| Formula | System | Method | Remark | Result |
|---|---|---|---|---|
| amorphous gallium-zinc oxide (2:1 Ga:Zn) | Ga atom (bonded to 4 O; 2.03 Å from the defect) at an O vacancy (charge +2; the missing O was bonded to 2 Ga and 1 Zn; nearest metals Ga at 1.9 Å, Ga at 2.0 Å, Zn at 2.0 Å, Zn at 3.2 Å and Ga at 3.3 Å) | r²SCAN | such values missed their lab check; a learned potential made the glass; includes a lasting rearrangement of the glass | ⁷¹Ga C_Q -17.5 MHz; quadrupole asymmetry parameter η 0.64 |
| amorphous indium-gallium oxide (1:5 In:Ga) | Ga atom (bonded to 5 O; 3.50 Å from the defect) at interstitial H (charge -1; as H on metal; nearest metals Ga at 1.5 Å, Ga at 3.0 Å, Ga at 3.0 Å, Ga at 3.2 Å and Ga at 3.3 Å) | HSE06 on r²SCAN geometries | such values missed their lab check; a learned potential made the glass; usually not the lowest form at this charge | ⁷¹Ga C_Q -9.2 MHz |
| amorphous phase of In-Ga-Zn-O with 2:1:3 cation stoichiometry | Ga atom (bonded to 5 O; 2.99 Å from the defect) at an O vacancy (charge +2; the missing O was bonded to 2 In and 1 Zn; nearest metals In at 2.3 Å, In at 2.5 Å, Zn at 2.8 Å, Ga at 2.9 Å and Ga at 3.0 Å) | HSE06 on r²SCAN geometries | such values missed their lab check; a learned potential made the glass | ⁷¹Ga C_Q -14.5 MHz |
| amorphous phase of In-Ga-Zn-O with 1:4:1 cation stoichiometry | Ga atom (bonded to 4 O at 1.81 to 1.87 Å) (the higher in coupling of 2 such), defect-free quenched configuration #5 | r²SCAN | such values missed their lab check; a learned potential made the glass | ⁷¹Ga C_Q 11.3 MHz; quadrupole asymmetry parameter η 0.85 |
| amorphous gallium-zinc oxide (5:1 Ga:Zn) | Ga atom (bonded to 4 O; 3.40 Å from the defect) at an O vacancy with one H 2.9 Å away (charge -1; as H on metal; the missing O was bonded to 3 Ga; the metals nearest to the vacant site are Ga at 1.6 Å, Ga at 1.6 Å, Ga at 2.1 Å, Ga at 3.4 Å and Ga at 3.4 Å) | HSE06 on r²SCAN geometries | such values missed their lab check; a learned potential made the glass; metals trap two of the electrons | ⁷¹Ga C_Q 16.3 MHz |
| amorphous-phase Ga2O3 | Ga atom (bonded to 5 O; 3.63 Å from the defect) at interstitial H (charge +1; as a hydroxyl; nearest metals Ga at 2.3 Å, Ga at 2.4 Å, Ga at 2.7 Å, Ga at 2.7 Å and Ga at 3.0 Å) | LAK on r²SCAN geometries | such values missed their lab check; a learned potential made the glass | ⁷¹Ga C_Q -12.4 MHz |
| amorphous indium-gallium oxide (1:2 In:Ga) | Ga atom (bonded to 5 O; 3.69 Å from the defect) at an O vacancy (charge 0; the missing O was bonded to 2 In and 1 Ga; nearest metals Ga at 1.6 Å, In at 1.7 Å, In at 2.7 Å, In at 2.9 Å and Ga at 3.4 Å) | r²SCAN | such values missed their lab check; a learned potential made the glass; the sign means little, as η is near 1 | ⁷¹Ga C_Q 23.1 MHz; quadrupole asymmetry parameter η 0.91 |
| amorphous gallium-zinc oxide (1:1 Ga:Zn) | Ga atom (bonded to 4 O; 3.36 Å from the defect) at interstitial H (charge -1; as a hydroxyl; nearest metals Ga at 2.5 Å, Zn at 2.6 Å, Zn at 2.8 Å, Zn at 2.8 Å and Ga at 3.1 Å) | HSE06 on r²SCAN geometries | such values missed their lab check; a learned potential made the glass; metals trap two of the electrons; includes a lasting rearrangement of the glass | ⁷¹Ga C_Q -12.8 MHz |
| amorphous indium-gallium oxide (1:1 In:Ga) | Ga atom (with a share of the trapped electrons; neighbours O at 1.89, 1.90 and 1.94 Å; nearest metal In at 2.66 Å; 1.97 Å from the defect) at an O vacancy holding one H (charge -1; as H on metal; the missing O was bonded to 1 In and 2 Ga; nearest metals Ga at 2.0 Å, Ga at 2.2 Å, In at 2.3 Å, In at 2.8 Å and In at 3.5 Å) | HSE06 on r²SCAN geometries | such values missed their lab check; a learned potential made the glass; metals trap two of the electrons, and in HSE06 such forms are almost never as stable as charge +1; includes a lasting rearrangement of the glass | ⁷¹Ga C_Q -25.3 MHz; quadrupole asymmetry parameter η 0.34 |
| amorphous gallium-zinc oxide (1:5 Ga:Zn) | Ga atom (neighbours O at 1.81, 1.84 and 1.85 Å; H at 1.61 Å; nearest metal Zn at 2.95 Å; 1.61 Å from the defect) at an O vacancy holding one H (charge +1; as H on metal; the missing O was bonded to 1 Ga and 3 Zn; nearest metals Zn at 1.9 Å, Ga at 2.0 Å, Zn at 2.0 Å, Zn at 2.4 Å and Zn at 3.1 Å) | LAK on r²SCAN geometries | such values missed their lab check; a learned potential made the glass; the sign means little, as η is near 1 | ⁷¹Ga C_Q -7.8 MHz; quadrupole asymmetry parameter η 0.95 |
| amorphous InGaZnO4 | Ga atom (bonded to 4 O; 3.45 Å from the defect) at an O vacancy holding one H (charge -1; as H on metal; the missing O was bonded to 2 Ga and 1 Zn; nearest metals Ga at 1.5 Å, Ga at 1.5 Å, Zn at 2.0 Å, Zn at 3.8 Å and In at 3.8 Å) | HSE06 on r²SCAN geometries | such values missed their lab check; a learned potential made the glass; metals trap two of the electrons, and in HSE06 such forms are almost never as stable as charge +1 | ⁷¹Ga C_Q 11.0 MHz |